DFT results

| Crystal | Space group | Method | Result |
|---|---|---|---|
| FeCoLi3S4 | P1 | r2SCAN meta-GGA | theoretical density 2.66 g/cm3; signed distance to the hull of all other phases (positive above) 65 meV/atom; cohesive energy E_c 3.86 eV/atom |
| CuYLa2O5 | R3m | r2SCAN meta-GGA | theoretical density 5.71 g/cm3; cohesive energy E_c 6.50 eV/atom |